| Formula | Space group | Functional | Remark | Result |
|---|---|---|---|---|
| rhombohedral MgSnN2 | R3m | DFT (PBE) | - | D_calc 4.901 g/cm³; mean NN distance 2.066 Å; lattice parameter a 3.439 Å; unit-cell edge length c 16.97 Å; Mg-site bond length averaged over the 4 nearest neighbours 2.103 Å |
| orthorhombic BiSc2N3 | Immm | DFT (PBE) | - | D_calc 7.032 g/cm³; mean NN distance 2.257 Å; lattice parameter a 3.306 Å; b-axis lattice constant 4.805 Å; unit-cell edge length c 10.13 Å; Bi-site bond length averaged over the 6 nearest neighbours 2.488 Å |
| orthorhombic SbB3N4 | Imm2 | rVV10 | - | D_calc 3.170 g/cm³; mean NN distance 1.489 Å; lattice parameter a 2.645 Å; b-axis lattice constant 13.36 Å; unit-cell edge length c 6.235 Å; Sb-site bond length averaged over the 3 nearest neighbours 2.272 Å |
| LiAsF6 | R-3 | r2SCAN meta-GGA | doubtful: the pseudopotential, basis or grid may have caused an error | D_calc 3.617 g/cm³ |